DFT results

We ran unimolecular rate theory on ωB97M(2)//PBE0-D3(BJ) on gaseous Ir(CH2CHCHCH2)Cp (10 Pa partial pressure, N2 buffer gas at 100 Pa) (remark: the same calculation in ωB97M-V missed its lab check on main-group rates; the fastest channel needs a change of spin, so may be far slower) and found that its upper bound on the total one-step unimolecular decomposition rate constant, as log10(k/s⁻¹), at 100 °C is -40.8, its upper bound on the total one-step unimolecular decomposition rate constant, as log10(k/s⁻¹), at 200 °C is -28.5, its upper bound on the total one-step unimolecular decomposition rate constant, as log10(k/s⁻¹), at 300 °C is -20.4 and its upper bound on the total one-step unimolecular decomposition rate constant, as log10(k/s⁻¹), at 400 °C is -14.8. We ran RPBE//r2SCAN+rVV10 on the reaction Ti* + 2 Ga(CH3)3(g) → [2 Ga in Ti's place, with 2 CH3 adsorbed]* + Ti(CH3)4(g) at a top Ti atom (originally bonded to 5 O) on bare rutile TiO2(110) (1.15 nm² cell) (remark: not checked against measurements; a state may be metastable; sensitive to the slab's thickness; the new atom lies far from the old one's site) and found that its ΔE of the conversion reaction is 2.75 eV. When an ordered monolayer of the phosphonic acid C18H39O3P (R-PO(OH)2 → RPO3* + H2, R = octadecyl) on clean W(110) single-crystal surface (areal density 4.72 nm⁻², 1-molecule supercell) is calculated with rev-vdW-DF2 (remark: this kind of calculation missed its lab check; such tilts were far too large), the chain tilt with respect to the substrate normal is 34 degrees. When a Ga atom (bonded to 5 O at 1.86 to 2.02 Å) in amorphous In-Ga oxide (In:Ga = 1:2) (defect-free, quenched sample 1) is calculated with DFT (r2SCAN) (remark: such values missed their lab check; a learned potential made the glass), the C_Q (e²qQ/h) of ⁷¹Ga is 14.9 MHz and the asymmetry parameter η of the electric field gradient tensor is 0.85.